Computed values

Formula, Symmetry, Case, Theory, Remark, Result
B2 CaCd, Pm-3m, "(110) surface, 13.3 Å film", RPBE, doubtful: it includes the strain energy of another functional's geometry, surface energy 0.68 J/m²
Y2Pt2SiTe, R3m, "neutral Pt-on-Te antisite (Pt_Te), supercell size: 24 atoms, reference: pure elements", DFT (PBE), doubtful: it includes the strain energy of another functional's geometry, formation energy 1.63 eV